DFT results

compound, space group, theory, result
calcium silver gold phosphide Ca2AgAuP2, #187, r2SCAN, highest Au NQR frequency 330 MHz
Ba-Pd-Pt compound BaPd3Pt2, #191, r2SCAN, highest Pd NQR frequency 14.0 MHz; platinum electric field gradient (Vzz) -8.69 ×10²¹ V/m²; asymmetry parameter of the electric field gradient at Pt 0.00